Simulation summary

crystal; system; functional; remark; result
gas-phase reaction ReCp(CO)2(PMe3) → ReCp(CO)2 + PMe3; -; ωB97M(2)//PBE0-D3(BJ); not checked against measurements; BDE at 298 K 307.5 kJ mol⁻¹
gas-phase dissociation SiCl3(OSiH3)⁺ → SiCl3 + SiH3O⁺ (rearranged); -; ωB97M-V//ωB97X-D3(BJ); not checked against measurements; dissociation energy D_0 1.27 eV
the gas-phase dissociative ionization e⁻ + IrCp(SMe2) → Ir(SMe2) + Cp⁺ + 2 e⁻; -; r2SCAN-D4//ωB97X-D3(BJ); "not checked against measurements; a ground state's spin is unsure"; minimum energy thermochemically required for the reaction at 0 K 11.67 eV
α-cristobalite SiO2(101) with 4.9 single silanols per nm²; "reaction O-SiMe2(NMe2)* + iPrOH → O-SiMe2(OiPr)* + HNMe2 (co-reactant's ligand exchange; following O-H* + SiMe2(NMe2)2 → O-SiMe2(NMe2)* + HNMe2; the grafted Si is bonded to one O of the surface), 1.63 nm² cell"; rev-vdW-DF2//r2SCAN+rVV10; "r2SCAN+rVV10 missed its lab check on barriers; a higher saddle may lie on the way"; "activation barrier relative to the adsorbed state 1.34 eV; energy of the transition state above the separated reactants 0.47 eV; reverse activation barrier measured from the adsorbed final state 1.17 eV"